{"formula": "ordered Ta1.6Nb0.4C", "sg": "P-1, no. 2", "xc": "HSE06", "density of states within about 0.4 eV of the Fermi level [states/eV per atom]": 0.217}
{"formula": "Pb3SSeTe(100)", "sg": "C2/m, no. 12", "case": "film thickness 13.0 Å", "xc": "HSE06", "ionization potential [eV]": 4.68}
{"formula": "SrCo4Ge6", "case": "thin film exposing the (001) face, thickness ≈ 8 Å, indices referred to the ordered cell", "xc": "PBEsol", "electron affinity [eV]": 4.32}
{"formula": "ordered In0.75Al0.25N", "sg": "Pmm2, no. 25", "case": "neutral Li at an interstitial site, relative to the pure elements, supercell of 32 atoms", "xc": "r2SCAN+D3(BJ)", "remark": "doubtful", "formation energy [eV]": -0.05}
{"formula": "Ti2PdZn", "sg": "F-43m", "case": "Mn substituting for Ti (next to 4 Pd and 4 Ti), 1 in 16", "xc": "PBEsol", "substitution energy [eV]": 0.64}
{"formula": "Ba6Mg2In(110)", "sg": "Fmmm, no. 69", "case": "film thickness 11.2 Å", "xc": "vdW-DF", "work function [eV]": 1.09}
{"formula": "MoRh2Al", "sg": "P4/mmm", "case": "(110) surface, 4.0 Å film", "xc": "PBEsol", "surface energy [J/m²]": 2.64}
{"formula": "AgAlSnTe4", "sg": "I-4", "xc": "HSE06", "computed widest gap near the Fermi level [eV]": 1.355, "computed gap between filled and empty levels [eV]": 1.355}
{"formula": "ordered Mg0.2Cd0.8Te(11-20)", "sg": "R3m, no. 160", "case": "film thickness 6.9 Å", "xc": "PBEsol", "surface energy [J/m²]": 0.31}
{"formula": "ScZr4In(010)", "sg": "Cmmm, no. 65", "case": "film thickness 14.1 Å", "xc": "HSE06", "work function [eV]": 3.85}
{"formula": "Sr2CuCrO3S(100)", "sg": "P4/nmm, no. 129", "case": "film thickness 5.8 Å", "xc": "r2SCAN", "surface energy [J/m²]": 1.03}
{"formula": "Pt2Ni2Cu5Al(100)", "sg": "C2, no. 5", "case": "film thickness 4.2 Å", "xc": "PBEsol", "density of states within about 0.2 eV of the Fermi level [states/eV per atom]": 0.623}
{"formula": "MgZn3STe3", "sg": "Pm, no. 6", "xc": "MACE-MPA-0 (machine-learned potential)", "formation energy [eV per atom]": -0.64}
{"formula": "CoSi", "sg": "R-3m, no. 166", "xc": "PBEsol", "elastic constant C44 [GPa]": 4.75, "largest spin moment on one atom [μB]": 0.469}
{"formula": "LaZnF5", "sg": "C2/c, no. 15", "xc": "HSE06", "computed widest gap near the Fermi level [eV]": 7.499, "computed gap between filled and empty levels [eV]": 7.499}
{"formula": "ScIr6Si4", "sg": "P-6m2, no. 187", "case": "substitutional Bi on the Si site (6-fold site), 1/12 substitution", "xc": "vdW-DF-C09", "remark": "doubtful: it includes the strain energy of another functional's geometry", "substitution energy [eV]": 4.17}
{"formula": "YAlN2", "sg": "Pna21, no. 33", "case": "substitutional Ga on the Y site, 1/8 substitution", "xc": "LDA", "remark": "doubtful: it includes the strain energy of another functional's geometry", "substitution energy [eV]": 2.34}
{"formula": "Sc3In3Ga2N8", "sg": "C2/m", "case": "neutral In vacancy (site 1 of 2), 48-atom cell, from the pure elements", "xc": "HSE06", "remark": "doubtful: it includes the strain energy of another functional's geometry", "formation energy [eV]": 5.28}
{"formula": "NbFeSe2", "sg": "P21/c", "case": "sheet, 2 layers", "xc": "rVV10", "net magnetic moment [μB per atom]": 0.46}
{"formula": "LiScAuAl", "sg": "F-43m", "xc": "PBEsol", "mean electron effective mass [electron masses]": 0.83}
{"formula": "YTi2Co3(110)", "sg": "P4/mmm, no. 123", "case": "film thickness 4.2 Å", "xc": "r2SCAN", "surface energy [J/m²]": 1.61}
{"formula": "NaScIn2Cl6", "sg": "R3, no. 146", "case": "substitutional Te on the Cl site (next to 1 Na and 1 Sc), 1/18 substitution", "xc": "PBEsol", "remark": "doubtful", "net spin moment of the cell [μB]": 0.111, "largest spin moment on one atom [μB]": 0.033}
{"formula": "TiPt3Si6", "sg": "P3m1, no. 156", "case": "neutral Pt interstitial, 30-site supercell", "xc": "r2SCAN", "density of states within about 0.4 eV of the Fermi level [states/eV per atom]": 0.322}
{"formula": "K3Ni2F7", "sg": "I4/mmm, no. 139", "case": "substitutional Ba on the K site (9-fold site), 1/6 substitution", "xc": "r2SCAN+rVV10", "remark": "not the ground state", "net spin moment of the cell [μB]": 7, "largest spin moment on one atom [μB]": 1.632}